{"formula": "Pt3RhCa2Si4", "sg": "No. 21", "case": "germanium-on-silicon substitution (site 3 of 3), 1 in 12", "xc": "r²SCAN", "lattice parameter along the a axis [Å]": 5.808, "cell length b [Å]": 5.814, "c lattice constant [Å]": 10.16, "average of the 5 shortest interatomic distances from the doping site [Å]": 2.516, "change in cell volume per atom [%]": 0.661}
{"formula": "Au3GaSn", "sg": "P21/m", "case": "(100) surface, 10.9 Å film", "xc": "r²SCAN", "electronic DOS in a window of about ±0.2 eV centered on the Fermi energy [states/eV per atom]": 0.318}